r2SCAN gives CaMgTi4O10 in Amm2 (+1% uniaxial strain along [001]) a harmonic mean of the directional hole effective masses of 2.344 m0, a strain-induced change in total energy of 0.450 meV atom⁻¹ and a tension-positive uniaxial stress of 1.034 GPa.